First-principles data

reaction Mo(CH2CHCH2)(Cp)* → Mo(Cp)* + CH2CHCH2* on Mo(110) | rev-vdW-DF2 | Mo-C separation at the saddle point for the dissociating bond 3.00 Å | absolute value of the transition-state imaginary frequency, frozen slab 103 cm-1 | Bader charge on the adsorbate in the transition state (net) -0.92 e | ΔZPE‡ (forward) 0.00 eV